Calculations on the reaction N-SiCl3* + NH3 → N-SiCl2(NH2)* + HCl (co-reactant's ligand exchange; following N-H* + SiCl4 → N-SiCl3* + HCl; the grafted Si is bonded to one NH of the surface) on β-Si3N4(0001) surface with 6.0 NH2/nm² and 6.0 NH/nm² (1.50 nm² supercell) with transition-state theory on ωB97M-V//r2SCAN+rVV10 with a CCSD(T) cluster correction (remark: r2SCAN+rVV10 missed its lab check on barriers; the products lie above the transition state) yield a log10 of the rate of crossing the barrier in s⁻¹ (from the gas at 1 Torr, per free site, 100 °C) of -3.3, a log10 of the rate of crossing the barrier in s⁻¹ (from the gas at 1 Torr, per free site, 200 °C) of -2.3, a log10 of the rate of crossing the barrier in s⁻¹ (from the gas at 1 Torr, per free site, 300 °C) of -1.7, a log10 of the rate of crossing the barrier in s⁻¹ (from the gas at 1 Torr, per free site, 400 °C) of -1.2, a log10 of the rate constant of crossing the barrier in s⁻¹ (from the adsorbed state, 100 °C) of 5.9 and a log10 of the rate constant of crossing the barrier in s⁻¹ (from the adsorbed state, 200 °C) of 7.4.
With transition-state theory on RPBE//r2SCAN+rVV10, we obtain for the etch step (*O)3Si(SH) + H2O(g) → (*O)2Si(OH)(SH) + *OH (H2O breaking the Si-O back bond) on α-cristobalite SiO2(101) with 4.9 single silanols per nm² (1.63 nm² cell) (remark: r2SCAN+rVV10 missed its lab check on barriers) a log10 of the rate of crossing the barrier in s⁻¹ (from the gas at 1 Torr, per free site, 25 °C) of -26.8, a log10 of the rate of crossing the barrier in s⁻¹ (from the gas at 1 Torr, per free site, 250 °C) of -14.6, a log10 of the rate of crossing the barrier in s⁻¹ (from the gas at 1 Torr, per free site, 600 °C) of -8.0, a log10 of the rate constant of crossing the barrier in s⁻¹ (from the adsorbed state, 25 °C) of -20.8 and a log10 of the rate constant of crossing the barrier in s⁻¹ (from the adsorbed state, 250 °C) of -7.0.
With transition-state theory on HSE06-D3(BJ)//r2SCAN+rVV10 with a CCSD(T) cluster correction, we obtain for the reaction SiH2Cl2(g) → SiHCl2* + H* (dissociative adsorption) at two bonded surface atoms (bare Ge and bare Ge) on otherwise H-saturated Si(110) (1.25 nm² supercell) (remark: r2SCAN+rVV10 missed its lab check on barriers) a log10 of the rate of crossing the barrier in s⁻¹ (from the gas at 1 Torr, per free site, 400 °C) of -2.0, a log10 of the rate of crossing the barrier in s⁻¹ (from the gas at 1 Torr, per free site, 600 °C) of -1.2, a log10 of the rate of crossing the barrier in s⁻¹ (from the gas at 1 Torr, per free site, 800 °C) of -0.7, a log10 of the rate of crossing the barrier in s⁻¹ (from the gas at 1 Torr, per free site, 1000 °C) of -0.3, a log10 of the rate constant of crossing the barrier in s⁻¹ (from the adsorbed state, 400 °C) of 5.9 and a log10 of the rate constant of crossing the barrier in s⁻¹ (from the adsorbed state, 600 °C) of 7.2.
With transition-state theory on HSE06-D3(BJ)//r2SCAN+rVV10 with a ωB97M-V cluster correction, we obtain for the reaction SnCl4(g) + H* → SnCl3* + HCl(g) (exchange with a surface group; the two bonds swap partners) at a surface Si atom at a step's edge on hydrogen-covered silicon (001)-2×1 surface containing nonrebonded SB steps (4.73 nm² supercell) (remark: not checked against measurements) a log10 of the rate of crossing the barrier in s⁻¹ (from the gas at 1 Torr, per free site, 400 °C) of -9.2, a log10 of the rate of crossing the barrier in s⁻¹ (from the gas at 1 Torr, per free site, 600 °C) of -6.5, a log10 of the rate of crossing the barrier in s⁻¹ (from the gas at 1 Torr, per free site, 800 °C) of -4.8, a log10 of the rate of crossing the barrier in s⁻¹ (from the gas at 1 Torr, per free site, 1000 °C) of -3.6, a log10 of the rate constant of crossing the barrier in s⁻¹ (from the adsorbed state, 400 °C) of -1.3 and a log10 of the rate constant of crossing the barrier in s⁻¹ (from the adsorbed state, 600 °C) of 2.1.
Calculations on the reaction Si3H8(g) + H* → Si2H5* + SiH4(g) (exchange with a surface group; the molecule's Si atom gives one of its own H atoms to the leaving group, and takes the surface's) at a surface Ge atom on (111) face of germanium capped with hydrogen atoms (1.25 nm² supercell) with transition-state theory on r2SCAN+rVV10 (remark: not checked against measurements) yield a log10 of the rate of crossing the barrier in s⁻¹ (from the gas at 1 Torr, per free site, 300 °C) of -11.4, a log10 of the rate of crossing the barrier in s⁻¹ (from the gas at 1 Torr, per free site, 400 °C) of -9.5, a log10 of the rate of crossing the barrier in s⁻¹ (from the gas at 1 Torr, per free site, 500 °C) of -8.1, a log10 of the rate constant of crossing the barrier in s⁻¹ (from the adsorbed state, 300 °C) of -2.4, a log10 of the rate constant of crossing the barrier in s⁻¹ (from the adsorbed state, 400 °C) of -0.2 and a log10 of the rate constant of crossing the barrier in s⁻¹ (from the adsorbed state, 500 °C) of 1.4.